{"compound": "Li2CuSn", "space_group": "F-43m", "system": "partner: MgO(001), face: (1 1 0)", "method": "r2SCAN+rVV10", "interfacial adhesion work with MgO(001) computed using r2SCAN+rVV10 [J m-2]": 0.51, "wetting ratio Wad/2γ with MgO(001) (r²SCAN+rVV10)": 0.26, "interfacial energy with MgO(001) (r2SCAN+rVV10) [J m-2]": 1.74}
{"compound": "NaCaSi2", "space_group": "Cmcm", "method": "r2SCAN+rVV10", "interfacial adhesion work with MgO(001) computed using r2SCAN+rVV10 [J m-2]": 0.32, "interfacial energy with MgO(001) (r2SCAN+rVV10) [J m-2]": 1.37, "wetting ratio Wad/2γ with MgO(001) (r²SCAN+rVV10)": 0.37}